Computed values

compound	functional	remark	Γ_hop per path in the easiest direction at 25 °C [s⁻¹]	Γ_hop per path in the easiest direction at 100 °C [s⁻¹]	Γ_hop per path in the easiest direction at 250 °C [s⁻¹]	Γ_hop per path in the easiest direction at 400 °C [s⁻¹]
a single Co adatom on Cu(111) under 1.5% of biaxial compression	transition-state theory on r2SCAN+rVV10	not checked against measurements; only a scale, as the barrier is under 3 kT	7.4e+11	9e+11	1.1e+12	1.3e+12